Relaxed structures from a DFT study of an ordered monolayer of the amine C18H39N (R-NH2 → RNH2*, R = octadecyl) on bare rutile TiO2(110)

They can include metastable forms, forms that only their symmetry keeps from distorting, and reference structures, such as a clean host or a free molecule. Many lattices were held, and may come from another functional. Learned potentials proposed many of the starting structures, and made any amorphous part.

A slab (36 C, 84 H, 2 N, 39 O and 18 Ti atoms), relaxed in rev-vdW-DF2 with the first 27 atoms held:
179
Lattice="7.142 5.2301 0 -3.8299 5.23 0 0 0 54" pbc="T T F"
H -3.136 5.734 1
H -0.756 7.477 1
H 1.625 9.221 1
H -0.01 4.998 1.433
H 2.371 6.741 1.433
O -1.346 6.812 1.391
H 4.751 8.485 1.433
O 1.035 8.555 1.391
O 3.415 10.299 1.391
O -1.915 2.615 2.001
O 0.466 4.358 2.001
O 2.846 6.102 2.001
Ti 0 0 3.27
Ti 2.381 1.743 3.27
O 0.441 1.895 3.27
Ti -0.725 3.487 3.27
Ti 4.761 3.487 3.27
O 2.821 3.639 3.27
O -1.89 5.078 3.27
Ti 1.656 5.23 3.27
O 5.202 5.382 3.27
O 0.491 6.821 3.27
Ti 4.037 6.973 3.27
O 2.871 8.565 3.27
O -1.915 2.615 4.538
O 0.466 4.358 4.538
O 2.846 6.102 4.538
O -1.416 6.946 5.304
O 0.986 8.708 5.327
O 3.321 10.419 5.329
O 0.052 2.433 6.535
O 2.438 4.182 6.534
Ti -2.629 6.057 6.466
Ti -0.201 7.842 6.467
O -1.46 4.504 6.598
O 4.815 5.921 6.557
O 0.919 6.247 6.598
O 3.303 7.989 6.609
Ti 2.156 9.558 6.611
Ti -1.884 2.578 6.672
Ti 0.493 4.328 6.67
Ti 2.874 6.07 6.689
O 2.375 1.767 7.818
O 4.758 3.484 7.906
O -3.809 5.237 7.914
O -1.859 2.537 8.562
O 0.537 4.278 8.553
O 2.906 6.042 8.572
Ti -1.418 6.934 9.59
O -1.814 5.077 9.847
Ti -3.777 5.168 9.811
Ti 0.928 8.695 9.811
O 0.472 6.786 9.905
O 2.882 8.538 9.94
Ti -0.662 3.428 9.984
O 2.852 3.572 10
Ti 1.676 5.198 10.019
Ti 4.075 6.943 10.007
O 0.525 1.822 10.051
O 5.272 5.32 10.082
O -1.901 2.635 11.119
O 0.472 4.349 11.136
O 2.838 6.118 11.148
H -2.291 4.784 11.977
N -3.291 4.983 12.108
H 1.614 7.537 12.097
N 0.97 8.346 12.092
H 2.741 2.616 12.179
H 0.52 1.819 12.473
H 5.284 3.916 12.512
H 3.492 9.343 12.52
H 5.365 6.069 12.783
C 3.564 2.841 12.88
C 0.351 0.889 13.038
H 3.238 4.951 13.072
H 1.039 3.923 13.5
H -0.119 7.179 13.514
C 6.09 6.12 13.615
C 3.176 4.058 13.721
H -1.195 3.026 13.797
H 1.098 0.851 13.856
H 5.954 5.221 14.249
H 3.655 7.321 14.167
C 1.772 3.998 14.324
C -1.347 2.139 14.439
H 3.922 4.188 14.529
H 1.616 6.14 14.551
H 1.658 3.088 14.945
H -0.691 5.197 14.914
C 4.38 7.377 15.004
C 1.456 5.236 15.171
H -0.618 2.223 15.268
H -2.918 4.288 15.273
H 4.217 6.46 15.602
C 0.038 5.26 15.745
H 1.933 8.51 15.658
C 4.082 8.597 15.87
H 2.184 5.315 16.002
H -0.121 7.409 15.986
H 1.412 1.2 16.379
H -0.125 4.35 16.355
C 2.681 8.589 16.471
C -0.265 6.496 16.597
H -2.314 3.426 16.687
H 6.337 5.501 16.71
H 4.062 4.489 17.126
H 2.551 7.675 17.082
C -1.673 6.507 17.195
C 6.211 4.588 17.323
H 1.988 3.424 17.419
H 0.478 6.568 17.416
H -0.3 2.439 17.82
H -1.813 5.6 17.814
C 4.813 4.578 17.934
C 1.851 2.517 18.038
H 4.632 6.722 18.15
H 3.134 9.895 18.132
C 0.444 2.523 18.636
H 4.691 3.671 18.557
H 2.36 5.716 18.579
C 4.51 5.816 18.774
H 2.595 2.598 18.855
H 0.272 4.67 18.853
H 0.307 1.617 19.258
H -2.016 3.689 19.256
C 3.112 5.807 19.387
C 0.135 3.764 19.475
H 5.263 5.905 19.581
H 2.931 7.952 19.607
H 2.992 4.9 20.01
H 0.657 6.952 20.03
C -1.271 3.769 20.073
C 2.807 7.044 20.228
H 0.878 3.849 20.292
H -1.431 5.917 20.299
H -1.41 2.863 20.692
H 3.416 10.179 20.683
C 1.408 7.035 20.839
C -1.577 5.009 20.915
H 3.559 7.13 21.036
H 5.069 3.949 21.077
H 2.784 2.981 21.481
C -2.987 5.019 21.504
H 1.284 6.123 21.455
H 0.691 1.936 21.745
H -0.837 5.084 21.736
C 1.105 8.267 21.69
H 5.536 6.2 22.11
H 4.008 9.339 22.115
C 3.532 3.035 22.295
C 0.54 1.024 22.354
H 1.853 8.342 22.503
H 3.397 5.174 22.568
C 6.271 6.261 22.937
H -0.437 7.345 22.892
H 1.096 4.195 22.963
H 1.276 1.091 23.178
H -1.036 3.175 23.208
C 3.248 4.256 23.168
H 6.12 5.344 23.536
H 3.822 7.383 23.518
C -1.186 2.253 23.801
C 1.845 4.275 23.775
H 3.998 4.302 23.981
H 1.697 6.422 23.973
H 1.704 3.375 24.403
H -0.62 5.465 24.413
C 4.535 7.46 24.36
H -0.462 2.309 24.637
C 1.553 5.527 24.606
H -2.858 4.381 24.655
H 4.398 6.538 24.952
C 0.147 5.544 25.201
C 4.176 8.671 25.22
H 2.298 5.608 25.418
H 3.134 8.612 25.576
H -0.045 6.473 25.762
H -0.006 4.697 25.89
H -2.313 3.51 26.105

A slab (18 C, 43 H, 1 N, 26 O and 12 Ti atoms), relaxed in rev-vdW-DF2 with the first 18 atoms held:
100
Lattice="-6.2106 3.4867 0 -4.7614 -3.4867 0 0 0 54" pbc="T T F"
H -10.278 0.504 1
H -7.898 2.247 1
H -7.152 -0.232 1.433
H -4.771 1.511 1.433
O -8.488 1.582 1.391
O -6.107 3.325 1.391
O -6.676 -0.872 2.001
O -4.296 0.872 2.001
Ti -2.381 -1.743 3.27
O -4.321 -1.591 3.27
O -9.032 -0.152 3.27
Ti -5.486 0 3.27
Ti 0 0 3.27
O -1.94 0.152 3.27
O -6.651 1.591 3.27
Ti -3.105 1.743 3.27
O -6.676 -0.872 4.538
O -4.296 0.872 4.538
O -10.958 -0.007 5.314
O -8.576 1.742 5.324
Ti -9.779 0.855 6.505
Ti -7.371 2.622 6.508
O -4.714 -1.038 6.58
O -8.612 -0.713 6.565
O -2.334 0.702 6.581
O -6.231 1.031 6.574
Ti -6.665 -0.872 6.691
Ti -4.281 0.867 6.688
O -10.953 -0.002 7.9
O -8.571 1.718 7.853
O -6.68 -0.859 8.568
O -4.284 0.892 8.569
Ti -8.592 1.733 9.639
Ti -6.227 3.462 9.811
Ti -7.857 -1.728 10.031
O -4.261 -1.593 9.95
Ti -5.453 -0.001 10.019
O -1.941 0.101 9.959
O -6.667 1.608 9.98
O -9.029 -0.104 10.062
O -6.613 -0.919 11.141
O -4.285 0.879 11.15
N -4.881 -3.256 12.09
H -4.962 -2.23 12.114
H -7.459 1.14 12.175
H -10.158 -0.023 12.437
H -2.143 -0.047 12.583
C -1.159 -0.335 12.99
C -7.246 1.641 13.133
H -8.325 -0.9 13.284
H -6.194 1.374 13.353
H -2.994 -2.114 14.03
H -1.077 0.139 13.989
C -8.157 1.059 14.212
C -8.072 -0.468 14.272
H -7.017 -0.761 14.444
H -4.353 0.445 14.416
H -7.893 1.484 15.201
H -5.25 2.682 15.184
C -8.955 -1.094 15.35
C -4.088 0.868 15.406
H -5.137 -1.712 15.578
H -3.032 0.583 15.583
H -8.686 -0.673 16.34
H -6.023 0.532 16.317
C -4.968 0.244 16.488
C -4.865 -1.279 16.562
H -3.811 -1.57 16.737
H -1.151 -0.368 16.748
H -6.803 -1.605 17.472
H -4.697 0.675 17.473
C -5.749 -1.893 17.648
C -0.883 0.071 17.73
H -8.146 0.981 17.922
H -6.039 3.269 17.909
H -5.478 -1.454 18.629
H -2.823 -0.253 18.635
C -1.769 -0.541 18.815
C -7.875 1.423 18.901
H -6.82 1.136 19.079
H -4.187 2.336 19.11
H -3.601 -2.384 19.814
H -1.502 -0.101 19.796
C -8.757 0.816 19.992
C -8.653 -0.706 20.082
H -7.595 -0.994 20.234
H -4.922 0.213 20.295
H -8.486 1.262 20.969
H -5.806 2.467 21.042
C -4.748 2.175 21.194
C -4.653 0.651 21.277
H -5.717 -1.941 21.463
H -3.601 0.356 21.458
H -9.211 -0.873 22.166
H -6.594 0.338 22.172
C -5.445 -1.482 22.429
C -5.545 0.042 22.359
H -4.418 -1.803 22.666
H -6.115 -1.901 23.197
H -5.277 0.477 23.339

A slab (18 C, 43 H, 1 N, 26 O and 12 Ti atoms), relaxed in rev-vdW-DF2 with the first 18 atoms held:
100
Lattice="4.7614 3.4867 0 -3.8299 5.23 0 0 0 54" pbc="T T F"
H -3.136 5.734 1
H -0.756 7.477 1
H -0.01 4.998 1.433
H 2.371 6.741 1.433
O -1.346 6.812 1.391
O 1.035 8.555 1.391
O -1.915 2.615 2.001
O 0.466 4.358 2.001
Ti 0 0 3.27
Ti 2.381 1.743 3.27
O 0.441 1.895 3.27
Ti -0.725 3.487 3.27
O 2.821 3.639 3.27
O -1.89 5.078 3.27
Ti 1.656 5.23 3.27
O 0.491 6.821 3.27
O -1.915 2.615 4.538
O 0.466 4.358 4.538
O -3.816 5.223 5.313
O -1.431 6.97 5.323
Ti -2.636 6.086 6.502
Ti -0.226 7.85 6.509
O 0.05 2.448 6.574
O 2.425 4.187 6.582
O -1.472 4.514 6.571
O 0.914 6.262 6.576
Ti -1.899 2.608 6.695
Ti 0.477 4.356 6.683
O -3.81 5.229 7.896
O -1.428 6.949 7.852
O -1.897 2.619 8.571
O 0.465 4.373 8.565
Ti -1.447 6.958 9.639
Ti 0.926 8.693 9.806
O 2.828 3.582 9.95
O 0.505 1.89 9.955
Ti -0.698 3.494 10.023
Ti 1.681 5.227 10.026
O 0.485 6.835 9.977
O -1.885 5.118 10.05
O -1.871 2.586 11.149
O 0.508 4.335 11.141
N -0.118 0.222 12.086
H -0.183 1.248 12.119
H -0.446 6.39 12.131
H -3.018 5.185 12.432
H 2.619 3.485 12.605
C 3.6 3.15 12.987
C -0.162 6.863 13.085
H 0.887 6.548 13.242
H -1.31 4.343 13.265
H 3.721 3.588 13.996
H 1.745 1.411 14.072
C -1.002 4.764 14.243
C -1.038 6.293 14.2
H 0.049 4.435 14.364
H 2.582 5.728 14.426
H -2.906 4.504 15.249
H -0.711 6.696 15.178
C -1.822 2.638 15.396
C -1.855 4.165 15.36
H -0.77 2.3 15.493
H 1.741 3.604 15.626
H -1.515 4.563 16.336
H 1.063 5.882 16.447
C 2.111 5.532 16.536
C 2.128 4.005 16.582
H 3.177 3.653 16.657
H 0.935 1.495 16.829
H 2.48 5.932 17.5
C 1.318 3.421 17.74
H 0.27 3.777 17.669
C 1.328 1.893 17.784
H -1.454 6.767 17.851
H 1.053 8.105 18.036
H 1.707 3.819 18.697
C 0.522 1.312 18.945
H -0.524 1.674 18.881
H -2.258 4.653 19.045
C -3.305 5.014 18.988
H 0.244 5.993 19.269
H 0.919 1.706 19.9
H 3.441 3.05 20.097
H 1.715 6.038 20.246
C 0.667 6.396 20.209
C 0.658 7.923 20.157
H -0.52 3.901 20.496
H 1.06 8.324 21.107
C -0.111 4.296 21.446
C -0.107 5.824 21.397
H -1.152 6.191 21.36
H 0.933 3.928 21.504
H 3.421 5.267 21.718
H 0.321 6.221 22.339
C -0.915 2.195 22.646
C -0.913 3.723 22.615
H -1.954 4.094 22.555
H 0.111 1.8 22.743
H 3.256 5.29 23.49
H -0.504 4.116 23.564

A slab (18 C, 43 H, 1 N, 26 O and 12 Ti atoms), relaxed in rev-vdW-DF2 with the first 18 atoms held:
100
Lattice="-6.2106 3.4867 0 -4.7614 -3.4867 0 0 0 54" pbc="T T F"
H -10.278 0.504 1
H -7.898 2.247 1
H -7.152 -0.232 1.433
H -4.771 1.511 1.433
O -8.488 1.582 1.391
O -6.107 3.325 1.391
O -6.676 -0.872 2.001
O -4.296 0.872 2.001
Ti -2.381 -1.743 3.27
O -4.321 -1.591 3.27
O -9.032 -0.152 3.27
Ti -5.486 0 3.27
Ti 0 0 3.27
O -1.94 0.152 3.27
O -6.651 1.591 3.27
Ti -3.105 1.743 3.27
O -6.676 -0.872 4.538
O -4.296 0.872 4.538
O -10.953 -0.002 5.315
O -8.577 1.741 5.325
Ti -9.775 0.86 6.503
Ti -7.364 2.624 6.511
O -4.714 -1.041 6.582
O -8.613 -0.714 6.575
O -2.337 0.703 6.58
O -6.231 1.03 6.566
Ti -6.666 -0.874 6.693
Ti -4.283 0.865 6.689
O -8.56 1.727 7.854
O -6.201 3.478 7.901
O -6.674 -0.856 8.569
O -4.302 0.875 8.57
Ti -8.567 1.75 9.64
Ti -10.929 0.018 9.814
O -4.257 -1.598 9.961
O -9.028 -0.123 9.98
Ti -5.491 0.004 10.034
O -1.942 0.103 9.955
Ti -3.101 1.72 10.019
O -6.684 1.611 10.062
O -6.636 -0.938 11.142
O -4.294 0.872 11.151
N -4.92 -3.304 12.094
H -1.114 0.562 12.124
H -8.33 0.491 12.183
H -6.402 2.7 12.434
H -4.048 -1.459 12.594
C -4.068 -2.486 12.998
C -8.873 0.431 13.139
H -6.125 0.688 13.305
H -8.934 -0.654 13.353
H -4.545 -2.427 13.997
H -1.819 -1.272 14.046
C -8.048 1.12 14.225
C -6.617 0.578 14.292
H -6.657 -0.515 14.466
H -3.849 0.796 14.451
H -8.539 0.993 15.211
H -5.715 2.327 15.204
C -4.338 0.672 15.438
C -5.759 1.233 15.373
H -6.323 -2.594 15.623
H -4.385 -0.42 15.617
H -8.197 -1.07 16.351
H -6.248 1.106 16.36
C -3.481 1.324 16.524
C -2.061 0.764 16.605
H -4.051 -2.501 16.799
H -2.104 -0.328 16.779
H -5.929 -0.974 17.518
H -3.978 1.198 17.506
C -5.973 -2.067 17.693
C -4.553 -2.626 17.78
H -7.99 1.09 17.974
H -6.046 3.255 17.956
H -6.476 -2.193 18.673
H -3.662 -0.875 18.691
C -3.704 -1.968 18.867
C -8.494 0.962 18.953
H -8.536 -0.13 19.128
H -5.715 1.216 19.164
H -4.205 -2.094 19.848
H -1.399 -0.774 19.871
C -7.65 1.62 20.046
C -6.227 1.066 20.135
H -6.268 -0.029 20.286
H -3.468 1.295 20.347
H -8.156 1.491 21.023
H -5.362 2.8 21.099
C -5.394 1.703 21.248
C -3.966 1.162 21.329
H -5.935 -2.074 21.523
H -3.994 0.07 21.506
H -7.855 -0.565 22.23
H -5.9 1.545 22.22
C -7.883 -1.655 22.414
C -6.457 -2.201 22.487
H -1.692 0.208 22.72
H -5.861 -1.687 23.258
H -3.619 1.701 23.393
